DFT results

Ga3Al4P7 [R3, No. 146], neutral V_{Ga}, supercell of 28 atoms by DFT-PBEsol (remark: doubtful: the moment doesn't fit the electron count, so bands are partly filled on this k-mesh) => total spin magnetic moment of the cell 1.222 μB, maximum local spin moment 0.259 μB
La2Pd4AgGa3 [P-4m2, No. 115] by HISS => theoretical band gap 0.00 eV